Crystal	Space group	Method	Bulk modulus B [GPa]
orthorhombic Pt₂Ni	Cmcm	PBEsol	262